Computed values

* Ge5S18 (P2): optB86b-vdW volume 25 Å^3/atom
* cubic BeAl₂Se₄ (Fd3̄m): r²SCAN volume 20 Å^3/atom